Computed values

* CoZnMg<sub>2</sub>F<sub>8</sub> in #2: LDA+U (remark: doubtful: it includes the strain energy of another functional's geometry) energy of mixing from Mg3CoF8 and Zn3CoF8 in the C2/m structure 0.537 meV/atom
* Ag<sub>2</sub>CaSe<sub>2</sub>(11-20) slab in #164, slab thickness = 4.3 Å: mBEEF ionization potential 5.12 eV
* Ge<sub>2</sub>SeTe in #26, sheet, N = 2 layers: rev-vdW-DF2 (remark: doubtful: the cells may differ in a second way, such as a distortion that only some of them made, so their differences needn't come from the stated change) electron affinity 3.89 eV
* Al<sub>2</sub>AgCo(10-10) slab in #164, slab thickness = 9.8 Å: HSE net magnetic moment 0.36 μB per atom
* Au2Ag7 in P-62m, (10-10) surface, 13.7 Å film: r²SCAN+SOC density of states within about 0.2 eV of the Fermi level 0.261 states/eV per atom
* RuIn2 in P4/mmm, Ag substituting for In, 1 in 16: PET-MAD-S 1.6 (machine-learned potential) substitution energy 0.93 eV
* Cu<sub>2</sub>SiSe<sub>3</sub>(1 0 0) slab in #36, slab thickness = 17.2 Å: r²SCAN+D4 electron affinity 3.67 eV
* TiNi2Te3 in P21/m: r²SCAN+rVV10+SOC density of states within about 0.4 eV of the Fermi level 0.758 states/eV per atom